First-principles data

When In<sub>4</sub>GaAlP<sub>2</sub>As<sub>4</sub> (P1) is calculated with rSCAN (remark: doubtful: it includes the strain energy of another functional's geometry), the energy of mixing from Ga5AlP2As4 and In5AlP2As4 in the R3 structure is 8.642 meV/atom.